Computed values

According to PBEsol ΔSCF on r2SCAN+rVV10 geometries, a surface O atom (bonded to H and Si, and to Mg of the adsorbate; level with the adsorbate-free surface's top heavy atom; one of 2 alike) beside the adsorbed product of the step O-Mg(C5H5)* + O3 → O-Mg(C5H5O3)* (earlier: MgCp2 binds at O-H and loses Cp as CpH) on (101) surface of α-cristobalite SiO₂ with a single-silanol density of 4.9 nm⁻² (coverage 0.61 per nm²) (remark: its lab check passed, but had no case like this; the product may have lower forms) has an O 1s binding energy (referenced to the vacuum level of the adsorbate-free surface, calibrated to one measured line) of 539.00 eV and an O 1s binding energy shift relative to the substrate peak of 1.06 eV.
According to r2SCAN ΔSCF on r2SCAN+rVV10 geometries, an O atom (bonded to C and Hf) of intact adsorbed Hf(OiPr)4 on bare Mo(110) (coverage 0.65 per nm²) (remark: its lab check passed, but had no case like this; a charge-transfer final state, so the main line may lie higher) has a BE(O 1s) relative to the Fermi edge with single-line experimental calibration of 531.36 eV.